crystal, space group, system, method, remark, result
a-Ga-Zn-O (cation ratio Ga:Zn = 5:1), -, "Ga atom (bonded to 4 O; 3.33 Å from the defect) at an O vacancy holding two H (charge 0; as two H on metals; the missing O was bonded to 2 Ga and 1 Zn; nearest metals Ga at 1.7 Å, Ga at 1.9 Å, Zn at 2.0 Å, Ga at 3.0 Å and Ga at 3.2 Å)", HSE06 on r2SCAN geometries, such values missed their lab check; a learned potential made the glass, quadrupole coupling C_Q of ⁷¹Ga 22.1 MHz
Al(acac)(CH3)2* → Al(acac)(CH3)* + CH3* step on copper (111), -, acac: acetylacetonate, RPBE//rev-vdW-DF2, this method puts whole depositions too far uphill, reaction energy (each species adsorbed separately) 0.40 eV
a single P adatom on monolayer 1T-SnS2, -, -, transition-state theory on PBEsol with r2SCAN+rVV10's prefactor, the same calculation in r2SCAN+rVV10 missed its lab check on barriers, rate per path of hopping in the easiest direction (25 °C) 7100 s⁻¹; rate per path of hopping in the easiest direction (100 °C) 490000 s⁻¹; rate per path of hopping in the easiest direction (250 °C) 6.2e+07 s⁻¹; rate per path of hopping in the easiest direction (400 °C) 9.1e+08 s⁻¹
α-cristobalite SiO2(101) with a single-silanol density of 4.9 nm⁻², -, "band of the Ta-O stretch of OH bonded to Hf and Ta (one mode per cell) at the reacting site after the step Ta-O-H* + HfCl4 → Ta-O-HfCl3* + HCl (earlier: TaCl5 binds at O-H and loses Cl as HCl, then H2O replaces the grafted group's Cl with OH, releasing HCl (four times)), 1.6 nm² cell", GGA-PBEsol, such values missed their lab check in r2SCAN+rVV10; the product may have lower forms, harmonic wavenumber 477 cm-1
CF3CO adsorbed on Ir(111) precovered with 2.9 I per nm², -, 1.03 nm² cell, rev-vdW-DF2, -, net Bader charge on the adsorbate -0.68 e; work function change on adsorption 0.40 eV; highest harmonic wavenumber of the adsorbate 1163 cm-1
C, Fd-3m, "Be on C's site, charge -1, spin 1/2, about C3v symmetry", DD-PBE0 on HSE06 geometries, -, net spin on all the Be atoms 0.11 electrons; net spin on all the C atoms 0.89 electrons
"hydroxylated monoclinic HfO2(001), with 7.6 bridging OH per nm², then modified (OH replaced by Br: 0.9 per nm²)", -, "recoil ejection of HfBr from the surface, kick along the outward normal to the group HfBr as a whole, which has 6 Hf-O bonds to the surface and whose Hf lies 2.44 Å below the highest atom, 1.06 nm² cell at 0 K, one trajectory after a recoil of 17.0 eV, the departing fragment being the kicked atoms with any ligands that hung on them, less any that have broken away", r2SCAN molecular dynamics, "may be off, as the trajectory didn't conserve energy well", force pulling the departing fragment back (at 149.56 fs) 0.99 eV/Å; force pulling the departing fragment back (at 190.7 fs) 0.05 eV/Å; force pulling the departing fragment back (at 233.14 fs) 1.32 eV/Å; force pulling the departing fragment back (at 281.46 fs) 0.89 eV/Å
a-Ga-Zn-O (cation ratio Ga:Zn = 1:2), -, "Ga atom (bonded to 4 O; 3.36 Å from the defect) at interstitial H (charge +1; as a hydroxyl; nearest metals Zn at 2.4 Å, Zn at 2.5 Å, Ga at 2.6 Å, Zn at 2.7 Å and Ga at 3.4 Å)", LAK on r2SCAN geometries, "such values missed their lab check; a learned potential made the glass; includes a lasting rearrangement of the glass; the sign means little, as η is near 1", quadrupole coupling C_Q of ⁷¹Ga -19.4 MHz